| Crystal | Symmetry | System | Method | Remark | Result |
|---|---|---|---|---|---|
| NiPt₃Si₄ | Pm, No. 6 | - | DFT-PBEsol | - | N(E) within ~0.4 eV of EF 0.270 states/eV per atom |
| MoCoAl₁₀ | R3̄, No. 148 | - | DFT-PBE | - | N(E) within ~0.4 eV of EF 0.451 states/eV per atom |
| InGaNAs | P3m1 | neutral Ga interstitial, 36-atom cell | DFT-PBEsol | - | N(E) within ~0.4 eV of EF 0.078 states/eV per atom |
| BeGePAs | R3m, No. 160 | S_As, 25% S | DFT-PBE | - | N(E) within ~0.4 eV of EF 0.140 states/eV per atom |
| Hf₂Ga | I4/mcm, No. 140 | Gaᵢ⁰, 24-atom cell | vdW-DF-C09 | - | N(E) within ~0.4 eV of EF 0.782 states/eV per atom |
| NbPtSSe3 | P3m1 | neutral S interstitial, 24-atom cell | DFT (LDA) | - | N(E) within ~0.4 eV of EF 0.350 states/eV per atom |
| Pt₂SSe₂Te | Pm, No. 6 | Hᵢ⁰, 24-atom cell | rev-vdW-DF2 | - | N(E) within ~0.4 eV of EF 0.313 states/eV per atom |
| RuPd₂NiGe₂ | P4̄m2, No. 115 | Mn_Ru, 1 in 4 | DFT-r2SCAN | - | N(E) within ~0.4 eV of EF 0.497 states/eV per atom; spin polarisation in the vicinity of the Fermi level -13.83 %; net spin magnetization integrated over the cell 4.649 μ_B; highest spin magnetic moment among all atomic sites 3.564 μ_B |
| cubic Laves phase HfZn₂ | - | V_Zn⁰, 24-atom cell | DFT-PBEsol | - | N(E) within ~0.4 eV of EF 0.944 states/eV per atom |
| Mg₃SnSe₄ | Pm3̄m, No. 221 | - | DFT-PBE | - | N(E) within ~0.4 eV of EF 0.083 states/eV per atom; shear modulus (VRH average) 33.85 GPa; isotropic Young's modulus in the Voigt–Reuss–Hill (VRH) scheme 84.63 GPa; maximum zone-centre phonon frequency ω_max of the modelled cell 150.0 cm^-1; Poisson's ratio (Voigt–Reuss–Hill average) 0.250; speed of sound (longitudinal, polycrystalline) 4.702 km s⁻¹ |
| Ti₂IrPdSi₄ | Pm, No. 6 | V_Pd⁰, 32-atom cell | DFT-PBE | - | N(E) within ~0.4 eV of EF 0.530 states/eV per atom |
| Heusler LiPd₂Ge | - | Li_Pd⁰, 32-atom cell | DFT-r2SCAN | doubtful: the average over energy may be far from the value at the Fermi level itself, and can even change the other way | N(E) within ~0.4 eV of EF 0.376 states/eV per atom |
| MoW2Al | Imm2 | - | WC | - | N(E) within ~0.4 eV of EF 0.636 states/eV per atom |
| Al₂Ir | P4/mmm, No. 123 | Hᵢ⁰, 24-atom cell | DFT-PBE | - | N(E) within ~0.4 eV of EF 0.279 states/eV per atom |
| ThCu₂Si₂ | I4/mmm, No. 139 | Sr_Th, 1 in 5 | r2SCAN+D3(BJ)-ATM | - | N(E) within ~0.4 eV of EF 0.239 states/eV per atom |
| ZrW₂ | Fd3̄m, No. 227 | - | PW91 | - | N(E) within ~0.4 eV of EF 0.503 states/eV per atom |